Crystal & Space group & Case & Method & Remark & Result \\
\hline
Ni3Rh2 & Immm & - & OFR2 & - & theoretical density 10.66 g/cm^3; total density of states (TDOS) at E$_{F}$ 1.35 per eV per atom \\
barium cerium iodide BaCeI$_{6}$ & No. 163 & - & r2SCAN+rVV10 & - & heat of formation -1.51 eV atom⁻¹ \\
silver zinc gallium selenide AgZn$_{2}$GaSe$_{4}$ & No. 121 & - & a fit to the RPA's screening (on r2SCAN's bands) & - & range-separation parameter of the model dielectric function 1.22 Å⁻¹ \\
magnesium aluminium oxide spinel & - & - & r2SCAN+rVV10 & - & conduction-band effective mass 0.40 mₑ \\
Ca2PN3 & Cmc21 & - & HSE & - & calculated energy band gap 3.61 eV \\
SnBa$_{6}$SbN$_{2}$ & No. 187 & - & r²SCAN & - & maximum magnetic moment on an individual atom 0.35 μ_B; volume magnetization μ$_{0M}$ 0.03 T; magnitude of the spin polarization at the Fermi level 72 %; energy gain of the FM state over the most stable alternative spin configuration 6 meV per magnetic atom \\
Laves phase Bi$_{2}$K (111) surface & - & - & r2SCAN+rVV10 & - & workfunction 2.70 eV \\
ordered Ga$_{0.5}$Al$_{1.5}$O$_{3}$ & No. 148 & nickel at an interstitial site & r2SCAN, against HSE06's band edges & - & donor depth below E$_{c}$ 1.88 eV; E$_{A}$ − E$_{V}$ 6.57 eV; ionisation energy of the defect's deepest level with respect to the closer band edge 2.19 eV \\
Ta$_{3}$GeC$_{2}$ & No. 194 & - & r²SCAN & - & energy cost of the most favourable interchange of two atoms of different species 3.92 eV \\
Al3O3(PO4) & R3m & - & HSE & - & calculated smallest valence-to-conduction band separation at the same k-point 7.50 eV; theoretical density 3.34 g/cm^3; decomposition energy ΔE$_{d}$ (compound minus competing phases) 35 meV/atom \\
double perovskite RuNiY$_{2}$O$_{6}$ & - & - & r²SCAN & - & maximum magnetic moment on an individual atom 1.57 μ_B; volume magnetization μ$_{0M}$ 0.00 T; energy gain of the FM state over the most stable alternative spin configuration -43 meV per magnetic atom \\
Pd-Cu-Ga compound Pd$_{4}$CuGa & No. 65 & (131) facet & RPA, on RPBE's structures & - & adsorption energy ΔE$_{ads}$ of H at the random-phase approximation (RPA) level -0.47 eV; E$_{ads}$^RPA(CO) -1.17 eV; RPA relative adsorption energy E$_{ad}$(H) − E$_{ad}$(CO) 0.71 eV \\
zirconium copper antimonide Zr$_{2}$CuSb$_{3}$ & No. 115 & - & r2SCAN+rVV10 & - & magnetic moment per atom 0.00 Bohr magnetons per atom \\
zirconium rhenium oxide Zr$_{15}$ReO$_{32}$ & No. 1 & (012) facet & r²SCAN & may be polar & surface energy γ 1.33 J/m^2 \\
cubic double perovskite barium magnesium tungstate & - & - & G0W0 from r2SCAN, before the exciton & - & calculated G₀W₀ quasiparticle gap (excitonic effects neglected) 4.87 eV \\
AlMn$_{4}$Sr$_{7}$Sb$_{4}$O$_{24}$ & No. 1 & - & r²SCAN & the magnetic order is undecided & magnetic moment per atom 0.01 Bohr magnetons per atom \\
CdAg$_{2}$GeTe$_{4}$ & No. 82 & - & r2SCAN+rVV10 & - & magnetic moment per atom 0.00 Bohr magnetons per atom \\
In8Se & I4/mmm & (110) surface & r²SCAN & - & surface energy γ 0.28 J/m^2 \\
Sr4Al6O12Se & I-43m & - & r2SCAN+U ΔSCF, scaled to measurement & - & estimated lowest 4f→5d absorption energy of Ce³⁺ 3.80 eV \\
In$_{2}$C$_{3}$N$_{6}$ & No. 167 & - & HSE & - & calculated energy band gap 3.38 eV \\
Tm-Ni-Ga compound Tm$_{4}$Ni$_{3}$Ga & No. 25 & (001) facet & RPBE & on the first side of (001), N next to Tm, H to Ni and Tm & DFT-RPBE NH$_{3}$ dissociation barrier starting from the gas-phase molecule 0.12 eV; dissociation barrier of adsorbed NH$_{3}$ (RPBE) 0.71 eV; DFT-RPBE transition state energy for dissociative chemisorption of NH$_{3}$ 0.12 eV; RPBE dissociative adsorption energy of NH$_{3}$ (adjacent fragments) -1.53 eV \\
ZnBeO2 & I-42d & - & HSE & - & calculated energy band gap 4.63 eV \\
Ca$_{3}$SiO$_{4}$Cl$_{2}$ & No. 14 & - & r²SCAN & - & heat of formation -3.17 eV atom⁻¹ \\
B2 ruthenium monoaluminide (310) surface & - & - & r²SCAN & - & surface energy γ 2.71 J/m^2 \\